[GGA-PBEsol] Zr3PdAu2Zn3(10-10) (P-62m), d_slab = 12.9 Å: work function = 4.2 eV
[r²SCAN] SrZnIn2Sn (I4mm), (100) surface, 9.5 Å film: work function = 3.9 eV